crystal  case  functional  remark  result
reaction Ir(C2H4)2(acac)* → Ir(CH3C(O)CC(CH3)O)(C2H4)2* + H* on Ir(211) precovered with 1.6 acac per nm²  1.82 nm² cell, acac: acetylacetonate  harmonic transition-state theory on rev-vdW-DF2  this method missed its lab check on clean surfaces' barriers; the layer has a lower arrangement that the search missed; the layer rearranges into a higher form than its reference, and a lower one may exist; the search may have missed a lower arrangement of the layer; may be too fast, as any rise to the separated fragments isn't counted  log10 k_fwd (s⁻¹) at 200 °C 3.9; log10 k_fwd (s⁻¹) at 300 °C 5.3; log10 k_fwd (s⁻¹) at 400 °C 6.3; log10 γ (reaction probability per gas-phase collision with the surface, no blocking by the layer, 300 °C) 0.0
surface reaction MoCl5(ads) + Al(ads) → MoCl4(ads) + AlCl(ads) on Mo(110) bearing 14.3 preadsorbed Al per nm²  in-plane cell area 1.12 nm²  harmonic transition-state theory on rev-vdW-DF2  this method missed its lab check on clean surfaces' barriers; it may split as it lands; a lower path, on which other bonds change too, may exist; may be too fast, as any rise to the separated fragments isn't counted  log10 of the forward rate coefficient in s⁻¹ per surface site at 200 °C, for unit coverages of the reactants 5.2; log10 of the forward rate coefficient in s⁻¹ per surface site at 300 °C, for unit coverages of the reactants 6.7; log10 of the forward rate coefficient in s⁻¹ per surface site at 400 °C, for unit coverages of the reactants 7.7